With r²SCAN, we obtain for PtAsSe (P2_13) a total DOS at the Fermi energy calculated with SOC of 0.54 per eV per atom. With r²SCAN, we obtain for Co3Ni2Ir2 (C2/m) a shortest Co–Ni bond length of 2.44 Å, a shortest Co–Co bond length of 2.45 Å and a shortest Co–Ir bond length of 2.54 Å. With r2SCAN+rVV10, we obtain for Li2NpSbTe4 (P2/m) a magnetization M of 0.00 μB/atom. With r2SCAN+U, we obtain for YMn3Al4O12 (Im-3) a shortest Al–O bond length of 1.90 Å, a shortest Mn–O bond length of 1.92 Å and a shortest Y–O bond length of 2.53 Å. With r²SCAN, we obtain for CaPdAl3 (P2_1/m) a shortest Pd–Al bond length of 2.47 Å and a shortest Ca–Pd bond length of 3.08 Å. With r2SCAN+rVV10 shifted to the HSE06 gap, we obtain for C10H13NO (P1) a n∞ of 1.69, an electronic dielectric constant of 2.86, an optical constant n at 589 nm of 1.72, a birefringence Δn at long wavelengths of 0.135, a Δn(589 nm) of 0.154 and a Vd of 31. With r2SCAN+rVV10, we obtain for CsBeVTe3 (P2_1/m) a principal EFG component Vzz at the Cs site of -6.58 ×10²¹ V/m², a ηQ(Cs) of 0.94, a Cs NQCC (absolute value) of 0.546 MHz, a position of the highest-frequency peak in the cesium NQR spectrum of 0.106 MHz, a principal EFG component Vzz at the Be site of -0.171 ×10²¹ V/m² and a ηQ(Be) of 0.04. Calculations on SrLa2Mg (P4mm) with r²SCAN yield a n(La 5d) per atom summed over filled states of 2.5, a DOS-weighted average of E − EF over occupied La 5d states of -0.88 eV, a n(La 4f) per atom summed over filled states of 0.1 and a DOS-weighted average of E − EF over occupied La 4f states of -0.61 eV. With r2SCAN+rVV10, we obtain for K2TlGaI4 (P2/m) a calculated energy band gap of 3.15 eV. Calculations on Sc5Ir4Pt (P4/mmm) with r²SCAN yield an optical dielectric constant (real part, 633 nm) of -8.1 and an ε″(633 nm) of 11. With r²SCAN, we obtain for Hf2CoNi6 (C2/m) a formation enthalpy of -0.38 eV/atom. Calculations on Ba2PbNpO6 (C2/m) with HSE yield a calculated smallest valence-to-conduction band separation at the same k-point of 2.98 eV. Calculations on Au6ZnGa (P-1) with r²SCAN yield an optical dielectric constant (real part, 633 nm) of -23 and an ε″(633 nm) of 17. Calculations on (H3O)Na3(UO2)2(SeO3)4·H2O (P-1) with r2SCAN+rVV10 yield an elastic tensor component C11 of 80.6 GPa, an elastic tensor component C12 of 19.1 GPa, an elastic tensor component C13 of 13.4 GPa, an elastic tensor component C22 of 50.2 GPa, an elastic tensor component C23 of 22.2 GPa and an elastic tensor component C33 of 52.4 GPa. With r2SCAN + SOC, we obtain for CaY2F8 (Cm) a r2SCAN-calculated gap including spin-orbit effects of 7.85 eV. Calculations on BaMg2ZnIn (I4mm) with r²SCAN yield a Mg NQCC (absolute value) of 1.49 MHz, a position of the highest-frequency peak in the magnesium NQR spectrum of 0.446 MHz, a principal EFG component Vzz at the Zn site of -0.59 ×10²¹ V/m², a ηQ(Zn) of 0.00, a Zn NQCC (absolute value) of 1.75 MHz and a position of the highest-frequency peak in the zinc NQR spectrum of 0.526 MHz.